{"compound": "aqueous cleavage of the Ge-O bond of Ge(GeH3)3-OGeH3 (a cluster model of germanium's native oxide) by water", "system": "adduct-free direct route in pure H₂O, 3 explicit waters in addition to the reactants", "method": "r²SCAN-D4/SMD//B3LYP-D4", "remark": "this method missed its lab check", "ΔG of the reactant complex vs. separated reactants (25 °C) [kJ mol⁻¹]": 9.4, "Gibbs energy at 25 °C of the activated complex (forming Ge···O, breaking Ge···O, transfer of 4 H) minus that of the isolated reactants [kJ mol⁻¹]": 92.4, "Gibbs energy ΔG of the post-reactive complex relative to the reactants at infinite separation (25 °C) [kJ mol⁻¹]": 18.4}
{"compound": "Si(NHSiH3)(OH)2-NHSiH3 + H3PO4 reaction in water (Si–N bond breaking, silicon nitride cluster model)", "system": "with 3 extra explicit water molecules and 1 M etchant, via an associative route", "method": "ωB97M-V/SMD//B3LYP-D4", "remark": "this method missed its lab check", "ΔG of the reactant complex vs. separated reactants (25 °C) [kJ mol⁻¹]": 26.1, "G_rel of the 1st TS (forming Si–O bond, 25 °C, zero at separated reactants) [kJ mol⁻¹]": 42.8, "ΔGIM relative to the sum of the isolated reactants (adduct intermediate, T = 25 °C) [kJ mol⁻¹]": 1.2, "free energy of the second transition state (Si–N bond breaking) relative to the isolated reactants at 25 °C [kJ mol⁻¹]": 17.5, "Gibbs energy ΔG of the post-reactive complex relative to the reactants at infinite separation (25 °C) [kJ mol⁻¹]": -35.1}
{"compound": "Si–Si bond cleavage in the silicon cluster model SiH(SiH3)2-SiH3 by HF and acetic acid in aqueous solution", "system": "microsolvated by 3 additional H2O, c(preassociated etchant) = 1 mol/L, associative path", "method": "r²SCAN-D4/SMD//B3LYP-D4", "remark": "this method missed its lab check", "ΔG of the reactant complex vs. separated reactants (25 °C) [kJ mol⁻¹]": 31.0, "G(TS1) − ΣG(isolated reactants) at 25 °C (Si–F bond formation and 3 H transfers) [kJ mol⁻¹]": 98.0, "ΔGIM relative to the sum of the isolated reactants (adduct intermediate, T = 25 °C) [kJ mol⁻¹]": 86.0, "G(TS2) − G(separated reactants) for Si–Si cleavage with H transfer at 25 °C [kJ mol⁻¹]": 124.0, "Gibbs energy ΔG of the post-reactive complex relative to the reactants at infinite separation (25 °C) [kJ mol⁻¹]": -23.4}
{"compound": "the aqueous cleavage of the Si-O bond of Si(OH)2(O⁻)-OSiH3 (a cluster model of SiO2 in an alkali) by acid hydrolysis with H3O⁺", "system": "3 further explicit waters, etchant at 1 mol/L, associative path", "method": "r²SCAN-D4/SMD//B3LYP-D4", "remark": "this method missed its lab check", "ΔG of the reactant complex vs. separated reactants (25 °C) [kJ mol⁻¹]": -67.8, "G_rel of the 1st TS (forming Si–O bond, 25 °C, zero at separated reactants) [kJ mol⁻¹]": -19.7, "relative Gibbs energy of intermediate 1 (adduct, 25 °C, separated reactants = 0) [kJ mol⁻¹]": -22.7, "ΔG of the second intermediate vs. separated reactants (adduct, 25 °C) [kJ mol⁻¹]": -1.3, "Gibbs energy ΔG of the post-reactive complex relative to the reactants at infinite separation (25 °C) [kJ mol⁻¹]": -52.5}
{"compound": "aqueous cleavage of the B-N bond of B(NH2)(OH)-NHB(NH2)2 (a cluster model of boron nitride) by OH⁻", "system": "with 3 extra explicit water molecules and 1 M etchant, via an associative route", "method": "ωB97M-V/SMD//B3LYP-D4", "remark": "this method missed its lab check", "ΔG of the reactant complex vs. separated reactants (25 °C) [kJ mol⁻¹]": 24.3, "G_rel of the 1st TS (forming B–O bond, 25 °C, zero at separated reactants) [kJ mol⁻¹]": 82.4, "relative Gibbs energy of intermediate 1 (adduct, 25 °C, separated reactants = 0) [kJ mol⁻¹]": 42.3, "ΔG(separated reactants → TS2) at 25 °C (H transfer) [kJ mol⁻¹]": 62.8, "ΔG of the second intermediate vs. separated reactants (adduct, 25 °C) [kJ mol⁻¹]": 51.1, "relative Gibbs energy of TS3 (B-N scission, 25 °C, separated reactants = 0) [kJ mol⁻¹]": 52.8}
{"compound": "aqueous Y-O scission with HCl as the etching species (Y(OH)2(H2O)-OY(OH)2(H2O) cluster for Y2O3)", "system": "with 3 extra waters treated explicitly, 1 mol L⁻¹ preassembled etchant, metal first coordinates the incoming group", "method": "r²SCAN-D4/SMD//B3LYP-D4", "remark": "this method missed its lab check; includes the metal's uptake of water; the metal may hold too few waters; forms with a further bridge, which can be much lower, were left out", "ΔG of the reactant complex vs. separated reactants (25 °C) [kJ mol⁻¹]": -129.8, "G_rel of the 1st TS (forming Y–Cl bond, 25 °C, zero at separated reactants) [kJ mol⁻¹]": -108.4, "G(intermediate) − G(separated reactants) at 25 °C (bond intact, new non-aqua ligand on the metal) [kJ mol⁻¹]": -123.6, "free energy of the second transition state (Y–O bond breaking) relative to the isolated reactants at 25 °C [kJ mol⁻¹]": -81.5, "Gibbs energy ΔG of the post-reactive complex relative to the reactants at infinite separation (25 °C) [kJ mol⁻¹]": -88.9}
{"compound": "aqueous cleavage of the Si-O bond of SiF3-OAs(OH)2 (a cluster model of arsenic-doped oxide) by F⁻", "system": "with 3 extra explicit water molecules and 1 M etchant, via an associative route", "method": "LC-ωPBE-D3(BJ)/SMD//B3LYP-D4", "remark": "this method missed its lab check", "ΔG of the reactant complex vs. separated reactants (25 °C) [kJ mol⁻¹]": 22.4, "G_rel of the 1st TS (forming Si–F bond, 25 °C, zero at separated reactants) [kJ mol⁻¹]": 27.2, "relative Gibbs energy of intermediate 1 (adduct, 25 °C, separated reactants = 0) [kJ mol⁻¹]": -25.8, "Gibbs free energy of TS2 (Si–O bond formation) relative to the separated reactants at 25 °C [kJ mol⁻¹]": 1.8, "ΔG of the second intermediate vs. separated reactants (adduct, 25 °C) [kJ mol⁻¹]": -16.7, "free energy at 25 °C of the third activated complex (3 hydrogen transfers) with the separated reactants taken as zero [kJ mol⁻¹]": 7.9}
{"compound": "the aqueous cleavage of the Si-O bond of Si(CH2NH2)(OH)2-OSiH3 (a cluster model of a low-k film or a silane's monolayer) by water (helped by H3PO4)", "system": "3 further explicit waters, etchant at 1 mol/L, associative path", "method": "r²SCAN-D4/SMD//B3LYP-D4", "remark": "this method missed its lab check", "ΔG of the reactant complex vs. separated reactants (25 °C) [kJ mol⁻¹]": -55.6, "G_rel of the 1st TS (forming Si–O bond, 25 °C, zero at separated reactants) [kJ mol⁻¹]": -14.8, "relative Gibbs energy of intermediate 1 (adduct, 25 °C, separated reactants = 0) [kJ mol⁻¹]": -17.8, "ΔG(separated reactants → TS2) at 25 °C (H transfer) [kJ mol⁻¹]": -10.3, "ΔG of the second intermediate vs. separated reactants (adduct, 25 °C) [kJ mol⁻¹]": -11.2, "Gibbs energy ΔG at 25 °C of transition state 3 (silicon–oxygen bond cleavage accompanied by hydrogen transfer) referenced to infinitely separated reactants [kJ mol⁻¹]": -6.1}